gaseous V(OH)2 (name: dihydroxovanadium) was studied in r²SCAN-D4//ωB97X-D3(BJ) (remark: not checked against measurements; a ground state's spin is unsure), where its adiabatic electron affinity (EA_a) equals 0.09 eV and its vertical electron detachment energy of the anion equals 0.08 eV.